the Wulff shape of non-polar orthorhombic (Pbcn) Hf0.5Zr0.5O2, with water at a chemical potential of -1.5 eV from a free molecule's energy at 0 K, built from the faces (001), (010), (011), (100), (101), (110), (111)
functional: r²SCAN+rVV10
remark: not checked against measurements
area share of the (110) faces: 25 %
area share of the (111) faces: 56 %
area share of the (010) faces: 5 %
area share of the (100) faces: 2 %
area share of the (001) faces: 9 %

Wulff shape of α-PbO2-type (Pbcn) TiO2, with water at a chemical potential of -1.5 eV from a free molecule's energy at 0 K, built from the faces (001), (100), (110)
functional: r²SCAN+rVV10
remark: not checked against measurements
area share of the (110) faces: 68 %
area share of the (001) faces: 30 %
area share of the (100) faces: 2 %